## MoRu in Cmmm, No. 65
r²SCAN results
DOS at the Fermi level: 0.47 per eV per atom

## CoCrSe$_{3}$ in Cmc2$_{1}$, No. 36
r²SCAN results
cobalt 3d occupation number per atom: 7.7
normalized first moment of the occupied Co 3d projected density of states about E$_{F}$: -2.19 eV
chromium 3d occupation number per atom: 4.8
normalized first moment of the occupied Cr 3d projected density of states about E$_{F}$: -2.50 eV
selenium 4p occupation number per atom: 4.5
normalized first moment of the occupied Se 4p projected density of states about E$_{F}$: -3.55 eV

## AuGeSb$_{2}$ in I-42d, No. 122
r2SCAN+rVV10 results
antimony 5s occupation number per atom: 1.7
normalized first moment of the occupied Sb 5s projected density of states about E$_{F}$: -9.44 eV
antimony 5p occupation number per atom: 3.3
normalized first moment of the occupied Sb 5p projected density of states about E$_{F}$: -3.15 eV

## CoMn2Ti3(PO4)6 in P1
HSE results
max abs(m) in Mn atomic spheres: 4.36 μ_B
max abs(m) in Co atomic spheres: 2.62 μ_B

## Nb$_{5}$Rh$_{4}$Ir in P4/mmm, No. 123, 193Ir Mössbauer spectroscopy
r²SCAN results
Ir Mössbauer shift δ (w.r.t. Ir metal): 1.13 mm/s

## ScMg$_{2}$Pt$_{3}$ in P4/mmm, No. 123
r²SCAN results
width of the hyperbolic region: 0.00 eV
average interband contribution to Im(ε) in the 800–2500 nm range: 33

## LaPdPtIn in R3m
r²SCAN results
resistivity × MFP, worst axis: 23.4 ×10⁻¹⁶ Ω m²

## Cs$_{3}$B$_{6}$H$_{12}$S$_{4}$Br in P6$_{3}$mc, No. 186
r²SCAN results
bulk modulus: 13.1 GPa

## Sr$_{2}$Cu$_{2}$AsP in P-6m2, No. 187
r²SCAN results
Sr 4d PDOS at E$_{F}$ (states/eV/Sr atom): 0.069
Cu 3d PDOS at E$_{F}$ (states/eV/Cu atom): 0.003
As 4s PDOS at E$_{F}$ (states/eV/As atom): 0.00
As 4p PDOS at E$_{F}$ (states/eV/As atom): 0.015
P 3p PDOS at E$_{F}$ (states/eV/P atom): 0.008

## C$_{5}$H$_{3}$Br$_{2}$N in Pnma, No. 62
r2SCAN+rVV10 results
average QTAIM charge of C: 0.22 e
average QTAIM charge of H: 0.12 e
average QTAIM charge of N: -1.30 e
average QTAIM charge of Br: -0.08 e

## Sc$_{2}$CoNi$_{3}$Si$_{4}$ in P-4m2, No. 115
r²SCAN results
mean atoms-in-molecules (AIM) basin volume for Sc: 10.7 Å³
mean atoms-in-molecules (AIM) basin volume for Co: 13.7 Å³
mean atoms-in-molecules (AIM) basin volume for Ni: 15.0 Å³
mean atoms-in-molecules (AIM) basin volume for Si: 13.9 Å³

## MgRhTeO$_{6}$ in P-31c, No. 163
r²SCAN results
Curie temperature T$_{C}$: 160 K
MFA critical temperature T$_{c}$: 224 K
θ$_{CW}$: 224 K
bandwidth of the spin-wave dispersion: 167 meV